Computed values

BrNSi in No. 29; HSE06; computed least direct gap: 5.76 eV
OsPSb in No. 31; r2SCAN; net moment: 0.00 μB/atom